formula; system; functional; remark; result
HF-mediated Si–O bond scission in the SiO₂ model cluster Si(OH)₃-OSi(OH)₃ in water; plus 4 explicit H2O, etchant conc. 1 M, proceeding associatively; r2SCAN-D4/SMD//B3LYP-D4; "this method missed its lab check; the change with temperature is unreliable"; per-bond log10 TST rate (rate in s⁻¹) for 1 M etchant at T = 80 °C 4.0
Si-Si bond oxidation of SiH₃-SiH₃ (silicon cluster model) by H₂SO₅ in aqueous solution; 3 more explicit waters, c(etchant) = 1 mol/L, etchant preassembled, oxidation in one step; r2SCAN-D4/SMD//B3LYP-D4; "this method missed its lab check; the change with temperature is unreliable; another saddle is lower in this method"; "log10 of the Eyring rate constant per bond (s⁻¹) at 80 °C and 1 M preassociated etchant -1.8; log10 of the Eyring rate constant per bond (s⁻¹) at 130 °C and 1 M preassociated etchant -1.1"